DFT results

We ran r2SCAN meta-GGA on RbAlTi3O8 (space group Cm) and found that its distance to the next valence band is 0.16 eV.
We ran r2SCAN meta-GGA on Mg2Ni3Ga (space group R-3m) and found that its mean Bader charge (Mg) is 1.58 e, its mean Bader charge (Ni) is -0.95 e and its mean Bader charge (Ga) is -0.31 e.
When Sr3Ag3Al8 (space group Immm) is calculated with r2SCAN meta-GGA, the colour CIELAB (L*) is 81, the colour CIELAB (a*) is 0.00, the colour CIELAB (b*) is -1 and the colour CIELAB (C*) is 1.
We ran r2SCAN meta-GGA on La4Al (space group C2/m, No. 12) and found that its nearest neighbours (La–La) is 2.99 Å and its nearest neighbours (La–Al) is 3.19 Å.
When SrCF (space group C2/m, No. 12) is calculated with r2SCAN meta-GGA, the electron mass (at 4° from a) is 0.56 m_e, the electron mass (along b) is 1.1 m_e and the electron mass (at 4° from the normal to the ab plane) is 1.7 m_e.
We ran r2SCAN meta-GGA on Pb3Cd3(BO3)4 (space group P63/m, No. 176) and found that its distance to the next valence band is 0.00 eV.
When SrAuGa2Sn (space group Imm2, No. 44) is calculated with r2SCAN meta-GGA, the mean Bader basin volume (Sr) is 19.7 Å³, the mean Bader basin volume (Au) is 28.6 Å³, the mean Bader basin volume (Ga) is 20.9 Å³ and the mean Bader basin volume (Sn) is 25.7 Å³.
We ran r2SCAN meta-GGA on YGe (space group I41/amd, No. 141) and found that its shear modulus is 32.7 GPa, its Young's modulus is 86.8 GPa, its Poisson ratio is 0.33, its density is 5.87 g/cm³, its hydrostatic bulk modulus is 83.1 GPa and its universal anisotropy index is 5.5.